Calculated properties

r2SCAN+rVV10 run on a parallel bilayer of WSe2 in AbA BcB stacking, sites lettered from the bottom, anions in capitals, doped by two symmetric gates, carriers at 300 K, atoms held fixed, steps are vacuum above minus below, each extrapolated to the plane midway between the outermost atoms (remark: this method missed its lab check) finished: potential step at a p-type carrier density of 3×10¹³ cm⁻² = -26.5 mV, potential step at a p-type carrier density of 1×10¹³ cm⁻² = -40.2 mV, potential step at a p-type carrier density of 0.3×10¹³ cm⁻² = -45.5 mV, electrostatic potential jump in the absence of free carriers = -47.9 mV, potential step at an n-type carrier density of 0.3×10¹³ cm⁻² = -40.9 mV, potential step at an n-type carrier density of 1×10¹³ cm⁻² = -29.8 mV